When interstitial N at the Σ5 (310)[001] STGB in CaF2-type NiSi2 (1 solute atom per 0.92 nm²) is calculated with DFT (r2SCAN) (remark: not checked against measurements; the fracture surfaces are metastable; the cut leaves faces that lie above the crystal's plain ones), the Δ(2γ_int) per solute atom in the Rice-Wang model, solute in the as-cleaved position (negative = embrittling) is 0.42 eV, the change in ideal work of separation per area, solute remaining where cleavage leaves it is 0.07 J/m² and the interstitial-solute surface segregation energy, bulk NiSi2 reference, as-cleaved solute position (negative for favorable segregation) is -1.39 eV.
When a native oxygen interstitial (O(i)) in IGZO [P2/m, monoclinic] (row-ordered Ga/Zn, charge state 0, C1 symmetry (close to Cs)) is calculated with HSE06 at r2SCAN's lattice, the length of the defect's O-O bond is 1.418 angstrom.
We ran hybrid DFT (HSE06) on Ru on Ga's site in GaAl7N8 [Cm] (an ordered alloy) and found that its luminescence band width at 300 K for capture of a hole by the defect with charge 0 is 0.60 eV.
We ran r2SCAN-D4/SMD//B3LYP-D4 on F⁻ attack on a GeCl3-OGeH3 cluster representing GeO2 with Ge–O bond rupture in aqueous medium (3 extra explicit H2O, [etchant] = 1 M, associative pathway) (remark: this method missed its lab check; rough, as its top isn't a saddle) and found that its Gibbs free energy barrier at 25 °C (largest rise from the reactants or any preceding minimum) is 40.4 kJ mol⁻¹ and its log₁₀(k_TST/s⁻¹) per bond (25 °C, [etchant] = 1 M) is 5.7.